Q: What does PBEsol give for Cr2HfTiN4 (space group P2/m) (+2.4% shear strain between [100] and [010]) (remark: doubtful)?
A: The density of states N(E) averaged over approximately EF ± 0.2 eV is 0.253 states/eV per atom, the near-EF spin polarization is -62.40 % and the highest spin magnetic moment among all atomic sites is 2.520 Bohr magnetons.

Q: What does rev-vdW-DF2 give for PtSiCSn (space group P3m1) (-0.75% biaxial strain in the (0001) plane)?
A: The density of states N(E) averaged over approximately EF ± 0.2 eV is 0.282 states/eV per atom, the E_strain is 1.132 meV per atom and the average in-plane normal stress (+ tensile, − compressive) is -1.457 GPa.

Task: estimate the WC result for Ta2CoCu (space group P4/mmm).
Answer: density of states N(E) averaged over approximately EF ± 0.2 eV 1.040 states/eV per atom and mean Fermi velocity ⟨vF⟩ 3.373 10⁵ m/s

Task: estimate the LDA result for ReWSe4 (space group P-6m2).
Answer: density of states N(E) averaged over approximately EF ± 0.2 eV 0.586 states/eV per atom and highest spin magnetic moment among all atomic sites 0.001 Bohr magnetons

Task: estimate the BLYP result for WMoRu2Co4 (space group Amm2) (under biaxial strain of +3% in the (001) plane).
Answer: density of states N(E) averaged over approximately EF ± 0.2 eV 0.991 states/eV per atom, E_strain 32.85 meV per atom and average in-plane normal stress (+ tensile, − compressive) 12.95 GPa

Task: estimate the LDA result for Ag3CuIn4 (space group Pmm2).
Answer: density of states N(E) averaged over approximately EF ± 0.2 eV 0.352 states/eV per atom

Q: What does PBE give for Nb2CoCuSn2 (space group P3m1) (uniaxial strain ε = +4.5% along [1-100])?
A: The density of states N(E) averaged over approximately EF ± 0.2 eV is 0.877 states/eV per atom, the E_strain is 11.82 meV per atom and the uniaxial stress (tension positive) is 1.708 GPa.

Task: estimate the LAK result for CoPt3Si4 (space group Pm).
Answer: density of states N(E) averaged over approximately EF ± 0.2 eV 0.250 states/eV per atom